{"formula": "MgAl2O4 spinel", "sg": "Fd-3m", "case": "Sb on Al's site", "xc": "r2SCAN", "QTAIM charge of the Sb atom with the defect in the +2 charge state [e]": 3.10, "QTAIM charge of the Sb atom with the defect in the 0 charge state [e]": 1.93, "QTAIM charge of the Sb atom with the defect in the -2 charge state [e]": 0.61, "QTAIM charge of the Sb atom with the defect in the -3 charge state [e]": -0.02, "QTAIM charge of the Sb atom with the defect in the -4 charge state [e]": -0.70}